Compound	System	Method	Remark	Al 2p3/2 binding energy shift relative to the substrate peak [eV]	Initial-state component of the Al 2p3/2 binding energy shift with respect to the substrate line [eV]	Core-hole screening contribution to the Al 2p3/2 BE shift relative to the substrate signal [eV]
clean α-Al₂O₃(0001) slab	surface Al atom (bonded to 3 O, and to O of the adsorbate; 0.1 Å above the adsorbate-free surface's top heavy atom; one of 3 alike) beside intact adsorbed W(CO)6, surface coverage 0.73 nm⁻²	r²SCAN ΔSCF on r²SCAN+rVV10 geometries	its lab check passed, but had no case like this	0.24	-0.09	0.33